4H-SiC (P6$_{3}$mc), boron–oxygen complex (B$_\text{Si}$–O$_\text{C}$), 4H polytype, charge 0, spin 1/2, on the hexagonal site of C and the quasi-cubic site of Si, about Cs symmetry, nucleus: Si with 1 O at 1.85 Å and 3 C at 1.85 to 1.86 Å, 3.6 Å from the atom with the most spin, mean of 2 alike; HSE06; Voronoi atomic spin population ρ 0.035 electrons; site-projected net spin of s character (PAW sphere) 0.002 electrons; p-projected spin magnetization within the atom's PAW sphere 0.011 electrons; integrated d spin density inside the atomic PAW sphere 0.002 electrons